| formula | case | method | remark | result |
|---|---|---|---|---|
| clean molybdenum (110) surface | reaction MoOF4 → MoOF3* + F*, surface cell area 1.12 nm² | optB88-vdW//r2SCAN+rVV10 | not checked against measurements | energy of the adsorbed products relative to the separated reactants, with surface annealing -4.32 eV |
| the reaction SiI* → I* + Si* on Ni/Si-terminated NiSi(010) (axes b < a < c) | - | r2SCAN+rVV10//rev-vdW-DF2 | not checked against measurements | energy change of the surface reaction, each species adsorbed on its own -0.25 eV |
| β-Si3N4(0001) with 6.0 NH2 and 6.0 NH per nm² | etch step (*N)2SiF2 + F2(g) → (*N)SiF3 + *NF (F2 breaking the Si-N back bond; once the site has reacted with 1 HF; the site also has a dative bond to *NH2), 1.50 nm² cell | ωB97M-V//r2SCAN+rVV10 | not checked against measurements | E(product) − E(separated reactants) -3.27 eV |
| fluorosilicate glass (SiOF) with 7 atomic percent fluorine (model composition Si36F8O68) | reaction Si-F + H2O → Si-OH + HF of one molecule with one Si-F bond, attack at Si bearing 1 F and 3 O, leaving F attached to 1 Si, at one 1.58 Å bond selected for a low-energy product | r2SCAN+rVV10 | this method missed its lab check on reaction energies; the glass is a bond-switching model | overall reaction energy from the separated molecule and glass to the reacted glass and gaseous by-product (negative if exothermic) 0.25 eV |